DFT results

Task: estimate the HSE result for TlGa4AlP6 (P3m1).
Answer: wavenumber of the lowest-lying optical phonon at the Brillouin zone centre (negative if imaginary) 36.97 1/cm

Q: What does r²SCAN give for TiSn2O6 (P-31m) (on the lattice of ZrSn2O6) (remark: doubtful: two programs disagree under PBEsol)?
A: The wavenumber of the lowest-lying optical phonon at the Brillouin zone centre (negative if imaginary) is -69.02 1/cm.

Task: estimate the r²SCAN result for Cd7S3SeTe3 (R3m).
Answer: wavenumber of the lowest-lying optical phonon at the Brillouin zone centre (negative if imaginary) 17.35 1/cm

Task: estimate the GGA-PBEsol result for CsKCaBrI3 (Imm2).
Answer: wavenumber of the lowest-lying optical phonon at the Brillouin zone centre (negative if imaginary) -41.34 1/cm, mean electronic dielectric constant ε∞ 3.176 and isotropically averaged refractive index n(λ → ∞) 1.782

Q: What does r²SCAN give for BaMg2P2 (Fddd)?
A: The wavenumber of the lowest-lying optical phonon at the Brillouin zone centre (negative if imaginary) is 44.43 1/cm, the average κL at room temperature is 2.014 W/m·K and the direction-averaged lattice contribution to the thermal conductivity at room temperature with every element isotopically pure is 2.034 W/m·K.

Q: What does LDA give for Sn2SiGeO8 (I-4m2)?
A: The wavenumber of the lowest-lying optical phonon at the Brillouin zone centre (negative if imaginary) is 47.00 1/cm.

Q: What does GGA-PBEsol give for Lu10CuAu (I4/mmm) (+2.4% uniaxial strain along [001])?
A: The wavenumber of the lowest-lying optical phonon at the Brillouin zone centre (negative if imaginary) is 42.28 1/cm.

Q: What does r2SCAN+D3(BJ) give for CsKTiF6 (P312) (on the lattice of CsKZrF6)?
A: The wavenumber of the lowest-lying optical phonon at the Brillouin zone centre (negative if imaginary) is 22.49 1/cm, the mean electronic dielectric constant ε∞ is 1.919, the isotropically averaged refractive index n(λ → ∞) is 1.385 and the refractive index difference ne − no is -0.022.

Q: What does PET-OMat-S (machine-learned potential) give for MgCd3SSe3 (R3m)?
A: The wavenumber of the lowest-lying optical phonon at the Brillouin zone centre (negative if imaginary) is 29.97 1/cm.

Task: estimate the GGA-PBEsol result for BaCu2Si (R-3m).
Answer: wavenumber of the lowest-lying optical phonon at the Brillouin zone centre (negative if imaginary) 67.20 1/cm, e-ph resistivity at room temperature (I ∥ ab) 21.14 μΩ·cm, phonon-limited electrical resistivity ρc at room temperature 84.51 μΩ·cm, total EPC strength λ 0.649 and electron mean free path at room temperature 6.280 nm

Task: estimate the r²SCAN result for ZnCdSn3O8 (Cm).
Answer: wavenumber of the lowest-lying optical phonon at the Brillouin zone centre (negative if imaginary) 101.2 1/cm, mean electronic dielectric constant ε∞ 3.950 and isotropically averaged refractive index n(λ → ∞) 1.987

Q: What does GGA-PBEsol give for Ba2Zn2SiGe (P-6m2)?
A: The wavenumber of the lowest-lying optical phonon at the Brillouin zone centre (negative if imaginary) is 65.36 1/cm, the e-ph resistivity at room temperature (I ∥ ab) is 55.30 μΩ·cm, the phonon-limited electrical resistivity ρc at room temperature is 172.4 μΩ·cm, the total EPC strength λ is 0.281 and the electron mean free path at room temperature is 6.999 nm.

Task: estimate the HSE result for BaPdZn2 (R-3m).
Answer: wavenumber of the lowest-lying optical phonon at the Brillouin zone centre (negative if imaginary) 46.79 1/cm

Q: What does optB88-vdW give for MgO2 (Pa-3) (-1.5% biaxial strain in the (001) plane)?
A: The wavenumber of the lowest-lying optical phonon at the Brillouin zone centre (negative if imaginary) is 218.3 1/cm.

Task: estimate the MACE-MPA-0 (machine-learned potential) result for Hf4GaSi (I422).
Answer: wavenumber of the lowest-lying optical phonon at the Brillouin zone centre (negative if imaginary) 74.81 1/cm

Task: estimate the r²SCAN result for Co4CuAgAl2 (Cmmm) (+3% biaxial strain in the (001) plane).
Answer: wavenumber of the lowest-lying optical phonon at the Brillouin zone centre (negative if imaginary) 81.70 1/cm

Task: estimate the GGA-PBEsol result for Ba2LaNbO6 (I4/m).
Answer: wavenumber of the lowest-lying optical phonon at the Brillouin zone centre (negative if imaginary) -45.38 1/cm

Q: What does HSE give for Ti4RhAu3 (I4/mmm)?
A: The wavenumber of the lowest-lying optical phonon at the Brillouin zone centre (negative if imaginary) is 45.28 1/cm.

Q: What does PET-OMAD-S+D3(BJ) (machine-learned potential) give for In2GaTeSe2 (P3m1) (+1.6% uniaxial strain along [11-20])?
A: The wavenumber of the lowest-lying optical phonon at the Brillouin zone centre (negative if imaginary) is 12.02 1/cm.

Q: What does PET-MAD-S 1.6 (machine-learned potential) give for RbSc2Cl7 (Cmmm)?
A: The wavenumber of the lowest-lying optical phonon at the Brillouin zone centre (negative if imaginary) is 48.46 1/cm.

Task: estimate the r²SCAN result for YSc3Al4Sn4 (Cm).
Answer: wavenumber of the lowest-lying optical phonon at the Brillouin zone centre (negative if imaginary) 73.32 1/cm

Task: estimate the AM05 result for SrCuSeF (P4/nmm).
Answer: wavenumber of the lowest-lying optical phonon at the Brillouin zone centre (negative if imaginary) 45.79 1/cm

Q: What does SOGGA give for Mo3In (P4/mmm)?
A: The wavenumber of the lowest-lying optical phonon at the Brillouin zone centre (negative if imaginary) is 125.8 1/cm.

Task: estimate the r²SCAN result for Rb2LiIrBr6 (P-3m1) (+2.4% biaxial strain in the (11-20) plane).
Answer: wavenumber of the lowest-lying optical phonon at the Brillouin zone centre (negative if imaginary) 21.68 1/cm, mean electronic dielectric constant ε∞ 3.166 and isotropically averaged refractive index n(λ → ∞) 1.779